DFT results

crystal  case  theory  remark  log10 A (s⁻¹), reaction from the adsorbed state, 400 °C  log10 k_fwd (k_fwd in s⁻¹, adsorbed reactant) at 400 °C
amorphous TiO2 with 4.1 OH/nm²  reaction MoCl5 → MoCl4* + Cl* at a full inhibitor layer of butylphosphonic acid (bound by BuPO3H2 + OH* → PC4H10O3* + H2O; 3.4 per nm²), 1.46 nm² cell, gas at 10 Pa  transition-state theory on r²SCAN+rVV10  not checked against measurements; a higher saddle may lie on the way; an unconfirmed saddle; one patch of a glass that a learned potential made; with estimated vibrations  11.2  1.1